Simulation summary

Formula  Space group  System  Functional  Average Poisson strain [%]
1T-NbSe2  -  +2.4% strain applied along the [11-20] axis  r2SCAN+D3(BJ)  -0.495
FePt2Ga  I4/mmm  +1% uniaxial strain along [001]  DFT-PBEsol  -0.346
In3Ni2  No. 164  -1.5% strain applied along the [11-20] axis  DFT-r2SCAN  0.463
SiO2  No. 182  -0.8% strain applied along the [11-20] axis  DFT-HSE06  -0.034